Computed values

Formula & System & Theory & Remark & C_Q(⁶⁷Zn) [MHz] \\
\hline
amorphous InGaZnO4 (cooled at 270 K/ps) & Zn atom (bonded to 4 O at 1.91 to 2.09 Å), defect-free, quenched sample 5 & LAK on r²SCAN geometries & such values missed their lab check; a learned potential made the glass & 25.1 \\